## MgAu [Pm-3m], in the unit cell of LiAu
RPBE results
average DOS within approximately ±0.2 eV of the Fermi level: 0.268 states/eV per atom

## PbSrCrBiSe6 [F-43m]
AM05 results
average DOS within approximately ±0.2 eV of the Fermi level: 0.833 states/eV per atom
spin polarization near EF: 46.13 %
largest on-site spin moment: 2.361 Bohr magnetons